Simulation summary

Task: estimate the PBE0-D3(BJ)//ωB97X-D3(BJ) result for the gas-phase reaction Hf(CH3O)3Cp + SiH(OSiH3)3 → Hf(Si(OSiH3)3)(CH3O)3 + CpH (second reactant: a molecular model of a hydride; surface modeled: silica) (remark: not checked against measurements).
Answer: ΔH_rxn at 298 K 168.2 kJ/mol

Task: estimate the PW6B95-D3(BJ)//ωB97X-D3(BJ) result for the gas-phase protolysis Hf(N(CH3)2)3Cp + HI → Hf(N(CH3)2)2CpI + HN(CH3)2 (remark: the same calculation in ωB97M-V missed its lab check on transition metals' reaction enthalpies).
Answer: ΔH_rxn at 298 K -114.4 kJ/mol

Q: What does r²SCAN-D4//ωB97X-D3(BJ) give for the gas-phase protolysis Ti(CH3O)F3 + CH3OH → Ti(CH3O)2F2 + HF (remark: the same calculation in ωB97M-V missed its lab check on transition metals' reaction enthalpies)?
A: The ΔH_rxn at 298 K is 33.2 kJ/mol.

Q: What does PW6B95-D3(BJ)//ωB97X-D3(BJ) give for the gas-phase reaction Hf(N(CH3)2)3Cp + cyclo[NHSiH2NHSiH2] → Hf(NHSiH2NHSiH2(cyclo[CHCHCHCHCH]))(N(CH3)2)3 (second reactant: a molecular model of a silazane ring of two Si; surface modeled: silicon nitride) (remark: not checked against measurements; the new group bends back onto the metal, which a surface may not allow; a structure keeps a stray imaginary mode)?
A: The ΔH_rxn at 298 K is -5.7 kJ/mol.

Task: estimate the PW6B95-D3(BJ)//ωB97X-D3(BJ) result for the reaction of SiCl(CH3)3 with PH3 to form CH3SiCl(CH3)PH2 and CH4 in the gas phase.
Answer: ΔH_rxn at 298 K -19.1 kJ/mol

Q: What does PW6B95-D3(BJ)//ωB97X-D3(BJ) give for the bimolecular gas-phase exchange GeH4 + Al(C2H5)3 → GeH3CH2CH3 + AlH(C2H5)2 (remark: not checked against measurements)?
A: The ΔH_rxn at 298 K is 9.0 kJ/mol.

Q: What does PBE0-D3(BJ)//ωB97X-D3(BJ) give for the bimolecular gas-phase exchange Zr(C2H5)Cl3 + Zn(C2H5)2 → Zr(C2H5)2Cl2 + Zn(C2H5)Cl (remark: not checked against measurements)?
A: The ΔH_rxn at 298 K is 33.4 kJ/mol.

Task: estimate the PW6B95-D3(BJ)//ωB97X-D3(BJ) result for the bimolecular gas-phase exchange SiHI2CH3 + Al(CH3)3 → SiI2(CH3)2 + AlH(CH3)2 (remark: not checked against measurements).
Answer: ΔH_rxn at 298 K -11.1 kJ/mol